Crystal	Space group	Functional	Remark	Result
ordered AlAs₀.₂₅P₀.₇₅	P4̄3m	GFN1-xTB (tight binding)	without LO-TO splitting	top zone-centre optical mode 380 1/cm
SrEu₂Au₂	R3̄	PBE+U	-	heat of formation -0.7 eV per atom